Computed values

With HSE06, we obtain for H interstitial in amorphous In-Ga-Zn-O (In:Ga:Zn = 4:1:1) (174-atom supercell, sample 2, EF at the CBM, referenced to ½H2) (remark: a learned potential made the glass; not checked against measurements) a formation energy at the most stable site (charge +1) of -1.25 eV and a formation energy at the most stable site (charge -1, counting only the hydride at -1) of 0.81 eV.
With r2SCAN on HSE06 geometries, we obtain for F on O's site in alpha-Al2O3 in R-3c (charge 0, spin 1/2, about C2 symmetry, nucleus: Al with 1 F at 1.78 Å and 5 O at 1.85 to 1.97 Å, 2.96 Å from the atom with the most spin, mean of 2 alike) (remark: this charge is never the stable one) a quadrupole coupling eQVzz/h of ²⁷Al of -2.68 MHz and a net spin on the atom (in its Voronoi cell) of 0.008 electrons.
Calculations on an interstitial Fe atom in baddeleyite-type hafnia (charge +2, spin 2, about Ci symmetry, nucleus: O with 1 Fe at 1.98 Å and 3 Hf at 2.11 to 2.21 Å, 1.98 Å from the atom with the most spin, mean of 2 alike) with HSE06 yield a principal ¹⁷O hyperfine value (smallest in size) of -6.40 MHz, a principal ¹⁷O hyperfine value (middle in size) of -8.47 MHz, a principal ¹⁷O hyperfine value (largest in size) of -14.3 MHz and a core-polarization part of the isotropic ¹⁷O hyperfine coupling of 2.56 MHz.
With transition-state theory with Eckart tunneling on r2SCAN-D4//ωB97X-D3(BJ) (ωB97X-V for some structures), we obtain for the gas-phase reaction MoOCl4 + cyclo[CH2SiH2CH2SiH2] → MoO(CH2SiH2CH2SiH2Cl)Cl3 (second reactant: a molecular model of a carbosilane ring of two Si; surface modeled: a low-k organosilicate) (remark: not checked against measurements) a log10 of the rate constant in cm³ molecule⁻¹ s⁻¹ (100 °C, high-pressure limit) of -31.0, a log10 of the rate constant in cm³ molecule⁻¹ s⁻¹ (200 °C, high-pressure limit) of -27.6, a log10 of the rate constant in cm³ molecule⁻¹ s⁻¹ (300 °C, high-pressure limit) of -25.4 and a log10 of the rate constant in cm³ molecule⁻¹ s⁻¹ (400 °C, high-pressure limit) of -23.8.
With ωB97M-V//ωB97X-D3(BJ), we obtain for the product complex of the gas-phase abstraction IrF6 + H → IrF5 + HF (triplet) (remark: not checked against measurements; strong spin-orbit coupling is left out) an enthalpy at 298 K relative to the separated reactants of -353.7 kJ/mol.
Calculations on CHCOH* → CCOH* + H* on Ir(211) with RPBE//rev-vdW-DF2 yield an activation barrier from the adsorbed reactant of 0.57 eV and an energy of the transition state relative to the gas-phase reactant of -2.49 eV.
Calculations on a free-standing 0.61 nm thick (110) film of NiAl in Pm-3m (3 atomic layers, with 8.6 Cl atoms/nm² adsorbed in an ordered layer on the top face, 300 K, current along [001]) with PBEsol on rescaled r2SCAN geometries (remark: not checked against measurements; the adsorbed atoms are so close that they probably repel and overlap) yield a ballistic conductance per width of 6.29 G₀/nm, a ballistic conductance per cross-sectional area of 0.802 ×10¹⁵ S/m², a ratio to the bulk's ballistic conductance per area of 0.806, a ratio to the bulk's conductivity (at the same constant relaxation time) of 0.634 and a ratio to the clean film's ballistic conductance (along the same crystal direction) of 0.668.
Calculations on the reaction OH* + BuSH → SBu* + H2O (BuSH = butanethiol) on β-Si3N4(0001) with 6.0 OH/nm² and 6.0 NH/nm² (at a gas pressure of 10 Pa, in a 1.50 nm² simulation cell) with transition-state theory on r2SCAN+rVV10 (remark: this method missed its lab check on sticking probabilities; the slab has a lower form) yield a Arrhenius activation energy of the reaction from the adsorbed state (250 °C) of 2.38 eV, a log10 of the prefactor of the reaction from the adsorbed state in s⁻¹ (250 °C) of 11.1, a log10 of the rate constant of the reaction from the adsorbed state in s⁻¹ (250 °C) of -11.8, a log10 of the reverse rate constant in s⁻¹ (250 °C) of -2.0 and a log10 of the reaction probability per collision (250 °C) of -24.0.
Calculations on cyclo[CH2CH2CH2CH2CH2] adsorbed on Ru/Si-terminated CsCl-type RuSi(110) with detailed balance with unit sticking on rev-vdW-DF2 (remark: this method missed its lab check on binding energies) yield a log10 of the desorption rate constant in s⁻¹ (200 °C) of 10.6, a log10 of the desorption rate constant in s⁻¹ (300 °C) of 11.5 and a log10 of the desorption rate constant in s⁻¹ (400 °C) of 12.2.
With CCSD(T)//ωB97X-D3(BJ), we obtain for the gas-phase dissociative electron attachment e⁻ + PMe2 → PMe⁻ + CH3 (remark: not checked against measurements) a thermochemical threshold energy at 0 K of 2.24 eV.
Calculations on the reaction O-H* + Ru(acac)2(CO)2 → O-Ru(acac)(CO)2* + Hacac (Ru(acac)2(CO)2 = bis(acetylacetonato)dicarbonylruthenium) on methylated a-SiO2 (SiOCH model) with 2.8 Si-CH3 and 1.4 OH per nm² (at a gas pressure of 10 Pa, in a 1.45 nm² simulation cell) with transition-state theory on HSE06-D3(BJ)//r2SCAN+rVV10 (remark: r2SCAN+rVV10 missed its lab check on sticking probabilities; one patch of a glass that a learned potential made; the product can fall back, so it assumes a further step that takes 1 s; the slab may have a lower form) yield a log10 of the net rate per site in s⁻¹, ignoring competing reactions (150 °C) of -8.6, a log10 of the net rate per site in s⁻¹, ignoring competing reactions (250 °C) of -6.7, a log10 of the net rate per site in s⁻¹, ignoring competing reactions (350 °C) of -5.4 and a log10 of the net rate per site in s⁻¹, ignoring competing reactions (450 °C) of -4.4.
With r2SCAN+rVV10//rev-vdW-DF2, we obtain for the surface reaction between MoF5* and BH2* giving MoF4* and BH2F* on molybdenum (110) (remark: the same calculation in rev-vdW-DF2 missed its lab check; the saddle is only one stage's, and another may be higher; DFT didn't follow the whole path) an activation barrier from the separately adsorbed reactants of 0.83 eV.
With ωB97M-V//ωB97X-D3(BJ), we obtain for the gas-phase dissociative electron attachment e⁻ + SiCl2(NEt2) → SiCl2⁻ + NEt2 (remark: not checked against measurements) a thermochemical threshold energy at 0 K of 1.02 eV.
With r2SCAN-D4//ωB97X-D3(BJ), we obtain for the gas-phase reaction between RhCl(CO)2 and SiCl3 yielding Rh(CO)2 and SiCl4 by abstraction (remark: the same calculation in ωB97M-V missed its lab check on activation energies; the saddle lies below the separated products; part of the path wasn't followed, so the barrier may be higher) a transition-state enthalpy at 298 K (relative to the separated reactants, doublet path) of -90.0 kJ/mol.
Calculations on ZnMe2 adsorbed on bare Cu(111) (coverage 1.14 per nm², reacted: split into ZnCH3 (on Cu) and CH3 (on Cu), 1 Zn-C bond opened) with rev-vdW-DF2 (remark: the same calculation in r2SCAN+rVV10 missed its lab check) yield a reactive adsorption energy from the gas (negative if exothermic) of -0.93 eV.
With r2SCAN, we obtain for W substituting for B in cubic boron phosphide a Bader charge of the W atom (defect charge +1) of 0.94 e, a Bader charge of the W atom (defect charge 0) of 0.76 e and a Bader charge of the W atom (defect charge -1) of 0.63 e.